GFN1-xTB (tight binding) run on Ge₇Si₃C₆ (Cm) (remark: doubtful: this method may have relaxed the cell to another structure than the given one) finished: average DOS within approximately ±0.4 eV of the Fermi level = 0.201 states/eV per atom
r²SCAN+SOC run on La3Ag2Zn (P4/mmm), (110) surface, 7.9 Å film finished: average DOS within approximately ±0.2 eV of the Fermi level = 0.987 states/eV per atom
rev-vdW-DF2 run on WSeTe (C2/m), two-dimensional crystal, 1 layer (remark: doubtful: it includes the strain energy of another functional's geometry) finished: E_form = -0.22 eV atom⁻¹
DFT-PBEsol run on SrReF₆ (Fm-3m), (110) surface, 9.2 Å film finished: surface energy γ = 0.53 J/m^2
DFT-r2SCAN run on TaV₅C₆ (C2/m), (010) surface, 13.3 Å film finished: mean NN distance = 2.028 Å, slab thickness d between the centres of the outermost atoms = 11.98 Å, shortest interatomic distance d_min = 1.939 Å
DFT (LDA) run on Bi₃GaS₃Se₃ (Pm) finished: calculated bandgap = 0.62 eV
DFT-PBEsol run on Hf₂ZrFe₉ (R-3m), titanium replacing zirconium, 1 in 4 (remark: doubtful) finished: average DOS within approximately ±0.4 eV of the Fermi level = 1.097 states/eV per atom, spin polarization near the Fermi level = -10.32 %, total spin moment per cell = 49.81 Bohr magnetons, maximum local spin moment = 1.706 Bohr magnetons
r²SCAN+rVV10 run on MnAuO3 (P21/m), neutral Au interstitial, 30-atom cell (remark: not the ground state) finished: total spin moment per cell = 25 Bohr magnetons, maximum local spin moment = 3.991 Bohr magnetons
DFT-HSE06 run on Au₄ZnGe (Fddd), (010) surface, 6.7 Å film finished: average DOS within approximately ±0.2 eV of the Fermi level = 0.353 states/eV per atom
PET-OMat-S (machine-learned potential) run on ZnMn₂Te₄ (I4₁/amd), aluminum replacing zinc, 1 in 4 finished: substitution energy = 0.05 eV
DFT-HSE06 run on LiLa₂FeO₆ (R-3), titanium replacing iron, 1 in 4 (remark: not the ground state; doubtful) finished: total spin moment per cell = 10 Bohr magnetons
HSE12 run on TiS₂, two-dimensional crystal finished: calculated widest DOS gap near the Fermi level E_F = 0.792 eV, calculated ε(lowest unoccupied) − ε(highest occupied) = 0.792 eV
DFT-PBEsol run on VMo₂ (P2₁/m) finished: E_form = -0.09 eV atom⁻¹
HISS run on HfTiN (C2/m) finished: average DOS within approximately ±0.4 eV of the Fermi level = 0.453 states/eV per atom
rev-vdW-DF2 run on Ir₅Ge₇ (I4mm), neutral germanium vacancy (5-fold site), 36-atom cell finished: average DOS within approximately ±0.4 eV of the Fermi level = 0.368 states/eV per atom
PET-OMAD-S (machine-learned potential) run on SnGe₅Si₂ (P3m1), arsenic replacing silicon (site 4 of 4), 1 in 12 finished: substitution energy = 0.38 eV
DFT-PBEsol run on NbRhP (Pnma), neutral niobium-on-rhodium antisite, 24-atom cell, from the pure elements finished: E_f = 0.92 eV
r²SCAN+rVV10 run on Cd2SSe (I212121), neutral Se vacancy (site 1 of 2), 32-atom cell, from the pure elements (remark: doubtful: it includes the strain energy of another functional's geometry) finished: E_f = 3.14 eV
MACE-MPA-0 (machine-learned potential) run on Sc₂Ga₃AlN₆ (C2/m) finished: compression modulus = 210 GPa
DFT-r2SCAN run on YPtPdIn (F-43m), (110) surface, 9.5 Å film finished: E_vac − E_F = 3.58 eV
DFT-PBEsol run on Y₃C₂, (11-20)-oriented slab, about 7 Å thick finished: calculated bandgap = 0.00 eV
PET-MAD-S 1.6 (machine-learned potential) run on YScGe2 (Pmc21), (010) surface, 11.1 Å film finished: surface energy γ = 1.50 J/m^2
DFT-r2SCAN run on Co (P6/mmm), (0001) surface, 10.4 Å film (remark: doubtful: it includes the strain energy of another functional's geometry) finished: surface energy γ = 2.26 J/m^2; vs expt.: Co (Fm-3m): mean surface energy 1.95 J/m² (solid-vapour, near melting point)
DFT-PBEsol run on YFe₆Si₆ (P6/mmm), (10-11) surface, 3.7 Å film finished: average DOS within approximately ±0.2 eV of the Fermi level = 0.922 states/eV per atom, spin polarization near the Fermi level = -13.85 %, maximum local spin moment = 2.215 Bohr magnetons